DFT results

Calculations on a Ga atom (bonded to 5 O; to 4 O without the defect; 3.84 Å from the defect) at an O vacancy holding one H (charge -1; as H on metal; the missing O was bonded to 1 In and 2 Ga; nearest metals Ga at 1.7 Å, Ga at 1.8 Å, In at 2.5 Å, Ga at 3.4 Å and Zn at 3.4 Å) in amorphous InGaZnO$_4$ generated with a cooling rate of 270 K/ps with HSE06 on r2SCAN geometries (remark: such values missed their lab check; a learned potential made the glass; metals trap two of the electrons, and in HSE06 such forms are almost never as stable as charge +1; includes a lasting rearrangement of the glass) yield a quadrupole interaction constant C_Q of the ⁷¹Ga nucleus of -22.7 MHz.